Simulation summary

NaZnAs (Pnma)
functional: HSE
formation energy: -0.5 eV/atom

Sc2O2Se (P-3m1)
functional: r²SCAN
formation energy: -3.2 eV/atom

GdScS3 (Pnma)
functional: r²SCAN
formation energy: -2.3 eV/atom

MgTa2O6 (Pbcn)
functional: HSE
formation energy: -3.0 eV/atom